First-principles data

alpha-alumina, complex of chlorine incorporated on the oxygen sublattice and gallium incorporated on the aluminum sublattice, lowest-energy configuration for each charge state | r²SCAN (remark: not checked against measurements) | trace of the relaxation volume tensor for q = +1, EF at the VBM 14.4 Å³ | V_rel (q = +1, EF = CBM) 22.3 Å³ | strain derivative of the defect formation energy, dE_f/dε, for biaxial tension in the (001) plane, q = +1, EF at the VBM -278 meV/% | strain sensitivity of the defect formation energy under [100] uniaxial tensile stress, signed minimum over orientations (q = +1, Fermi level at VBM) -116 meV/% | upper limit over orientations of the formation energy vs. tensile strain slope, uniaxial stress along [100], charge +1, Fermi energy at the valence band edge -87 meV/%
ferroelectric orthorhombic hafnium oxide, indium incorporated on the hafnium sublattice, total magnetization (μB): 0 for q = -1, 1 for q = -2 | r²SCAN (remark: one charge is never the lowest (negative U); one charge would lose its carrier to a band; the host itself traps this carrier about as well; this method missed its lab check) | (−/2−) CTL above the VBM 5.18 eV | (−/2−) CTL below the CBM -0.24 eV
bilayer of PtSSe (S-Pt-Se from the bottom) on PtSSe (Se-Pt-S from the bottom) in AcB CbA stacking, site order: bottom to top, uppercase = anion | rev-vdW-DF2 (remark: not checked against measurements) | interlayer C-mode frequency (rigid-layer approximation) 11.9 cm^-1 | interlayer breathing mode frequency in the rigid-layer approximation 29.1 cm^-1
gas-phase reaction e + ReCl5 → ReCl4 + Cl⁺ + 2e | CCSD(T)//ωB97X-D3(BJ) (remark: not checked against measurements) | thermochemical reaction threshold ΔE(0 K) 15.52 eV